First-principles data

When a boron substitutional on copper in Cu₂O (Pn3̄m) is calculated with HSE (remark: a further charge may be stable), the q_min (lowest stable charge state) is 0.00 e. When gaseous TaFCl4 (name: tetrachlorofluorotantalum) is calculated with ωB97X-D3(BJ), the ∠(Cl–Ta–F)_max is 180 deg. When the decomposition SiClF3* → SiF3* + Cl* over Si-terminated PtSi(011), indexed with b < a < c is calculated with rev-vdW-DF2 (remark: this method missed its lab check), the activation energy (Ea) relative to the adsorbed reactant state is 0.53 eV and the ETS relative to the gas-phase reactant is 0.27 eV. When the reaction Al(CH3)2Cl* + TaBr5* → Al(CH3)2BrCl* + TaBr4* on Al-terminated Al3Ta(110) is calculated with r2SCAN+rVV10//rev-vdW-DF2 (remark: the same calculation in rev-vdW-DF2 missed its lab check; further bonds break past the saddle), the E_act vs. separately adsorbed reactants is 0.96 eV. We ran HSE on wurtzite AlN with Ca on 8.33% of the cation sites and Ti on 8.33% of the cation sites (stress-free, one quasi-random Al40Ca4Ti4N48 cell, single domain) (remark: not checked against measurements) and found that its elastic constant C11 is 339 GPa, its elastic constant C12 is 140 GPa, its elastic constant C13 is 118 GPa, its elastic constant C33 is 296 GPa and its elastic constant C44 is 104 GPa. We ran RPBE on rescaled r2SCAN geometries on a free-standing 0.66 nm thick (111) film of Rh (Fm-3m) (3 atomic layers, with 8 F atoms/nm² adsorbed in an ordered layer on the top face) (remark: not checked against measurements) and found that its E_ads per F atom (vs. ½ F2, negative = exothermic, ZPE excluded) is -2.20 eV. We ran B2GP-PLYP-D3(BJ)//ωB97X-D3(BJ) on the gas-phase dissociative electron attachment e⁻ + InF2(NH2) → InF2 + NH2⁻ (remark: not checked against measurements) and found that its thermodynamic energy threshold E_thr at 0 K is 2.22 eV. When an O atom (bonded to 1 In and 3 Zn; 3.30 Å from the defect) at an O vacancy (charge 0; the missing O was bonded to 1 In and 3 Zn; nearest metals Zn at 1.7 Å, In at 1.9 Å, Zn at 2.1 Å, Zn at 2.4 Å and Zn at 3.2 Å) in amorphous In-Zn oxide (In:Zn = 1:3) is calculated with HSE06 on r2SCAN geometries (remark: such values missed their lab check; a learned potential made the glass; it may ionize in a larger cell), the C_Q (e²qQ/h) of ¹⁷O is -2.49 MHz. We ran r2SCAN+rVV10 on the band of the skeletal bend at N bonded to two C and Hf (mixed with the skeletal bend at Hf bonded to five N; the lower in wavenumber of 2 such; one mode per cell) at the reacting site after the step N-H* + Hf(NEtMe)4 → N-Hf(NEtMe)3* + HNEtMe on α-cristobalite SiO2(101) with a surface NH2 density of 4.9 nm⁻² (1.6 nm² cell) (remark: not checked against measurements; one of several forms of this termination; the product may have lower forms; less sure, as it couples to atoms that were held) and found that its IR band intensity per simulation cell (electric field along the surface normal) is 9.0 km/mol. We ran HSE on the S_Se defect in gamma-InSe (R3m, #160) (on the 3a site with 3 In neighbours at a mean 2.65 Å) and found that its sole stable charge state is 0.00 e. We ran rev-vdW-DF2//r2SCAN+rVV10 on the reaction MoCl5 → MoCl5* (between the inhibitors) at a full inhibitor layer of acetic acid (bound by AcOH → C2H3O2* + ½ H2; 6.8 per nm²), less one molecule per cell, on clean Co(0001) surface (1.47 nm² cell) (remark: not checked against measurements; other bonds change too; the inhibitors move aside, over an unknown barrier) and found that its final-state energy with products adsorbed, relative to reactants at infinite separation is -2.18 eV. We ran transition-state theory on optB88-vdW//r2SCAN+rVV10 on the reaction [C4H9S]* + Ru(EtCp)(dmpd) → dmpd* + [C4H9S]Ru(EtCp) (Ru(EtCp)(dmpd) = (2,4-dimethylpentadienyl)(ethylcyclopentadienyl)ruthenium) at a full inhibitor layer of butanethiol (bound by BuSH → C4H9S* + ½ H2; 5.7 per nm²) on bare Ru(0001) (1.57 nm² cell, gas at 10 Pa) (remark: not checked against measurements; from a constrained structure, not a true saddle; with estimated vibrations) and found that its base-10 logarithm of the unimolecular rate constant from the adsorbed state in s⁻¹ at 250 °C is -54.9. When gaseous CoCl2⁺ (quintet, cation of: cobalt dichloride) is calculated with ωB97X-D3(BJ), the harmonic frequency 1 of 4 (lowest to highest) is 24 1/cm, the harmonic frequency 2 of 4 (lowest to highest) is 28 1/cm, the harmonic frequency 3 of 4 (lowest to highest) is 419 1/cm and the harmonic frequency 4 of 4 (lowest to highest) is 598 1/cm. We ran LAK on r2SCAN geometries on a Ga atom (bonded to 5 O at 1.91 to 2.01 Å) in a-GaZnO (Ga:Zn = 1:1) (defect-free, quenched sample 2) (remark: such values missed their lab check; a learned potential made the glass) and found that its C_Q (e²qQ/h) of ⁷¹Ga is -20.6 MHz. We ran r2SCAN+rVV10 on Al-doped polar orthorhombic HfO2 (Pca2₁) with Al on 12.5% of cation sites and charge-compensating vacancies on 3.12% of O sites ((001) film at -2% biaxial strain, one quasi-random Hf28Al4O62 cell) (remark: not checked against measurements; a more distorted form of the stress-free polar phase is lower) and found that its calculated electronic band gap (counting any defect levels) is 4.28 eV. We ran RPBE + harmonic transition-state theory on rescaled rev-vdW-DF2 geometries and vibrations on outdiffusion of atomic oxygen at the aluminum/iridium-terminated IrAl(110) surface (2.0 O atoms/nm², from its most stable site up to 2.15 Å deep to that on the surface) (remark: not checked against measurements) and found that its common logarithm of the first-order rate constant (s⁻¹) at 200 °C is 11.7, its common logarithm of the first-order rate constant (s⁻¹) at 300 °C is 12.0 and its common logarithm of the first-order rate constant (s⁻¹) at 400 °C is 12.3.